DFT results

Formula & Space group & Functional & Result \\
\hline
BaSr$_{3}$Cu$_{2}$Co$_{2}$O$_{12}$ & Cmm2 & r2SCAN+U & volume 11.6 Å³ per atom \\
Ta2FePd9 & P4/mmm & r²SCAN & heat of formation -0.36 eV/atom \\
EuCrTeO$_{6}$ & P$\bar{3}$1c & r²SCAN & volume 12.8 Å³ per atom \\
intermetallic Ba$_{12}$AgAu$_{5}$ & C2/m & r2SCAN+rVV10 & heat of formation -0.44 eV/atom \\